Calculated properties

Within DFT-r2SCAN, ZrTa3Co2 [Fmm2, #42] is found to have a resistivity times mean free path along worst axis of 19.0 ×10⁻¹⁶ Ω m².

Within DFT-r2SCAN, Ba6Ir2Au [P-31m, #162] is found to have a states at the Fermi level of 0.56 per eV per atom.

Sc2Mg3Ag4 [P-3m1] was studied in DFT-r2SCAN, where its interband ε2 (3 eV) equals 11 and its interband ε2 (5 eV) equals 7.3.

Zr2IrZn16 [R3m, #160] was studied in DFT-r2SCAN, where its volume equals 14.7 Å³ per atom.

Within DFT-r2SCAN, Sc4GeBiSe2 [P2/m, #10] is found to have a mean Bader basin volume (Sc) of 11.9 Å³, a mean Bader basin volume (Ge) of 32.1 Å³, a mean Bader basin volume (Bi) of 36.8 Å³ and a mean Bader basin volume (Se) of 31.2 Å³.

ordered LaSb0.5As0.5 [R-3m, #166] was studied in r2SCAN+rVV10, where its elastic constant (C11) equals 110 GPa, its elastic constant (C12) equals 33.5 GPa, its elastic constant (C13) equals 46.7 GPa, its elastic constant (C33) equals 99.7 GPa, its elastic constant (C44) equals 53.1 GPa and its elastic constant (C14) equals 18.3 GPa.

Within DFT-r2SCAN, Sr2HoCu2GaO7 [Ima2, #46] is found to have a mean spins with what they induce (Cu) of 0.63 μB.

Within DFT-r2SCAN, La5Al2As [I4/mcm, #140] is found to have a bulk modulus of 49 GPa.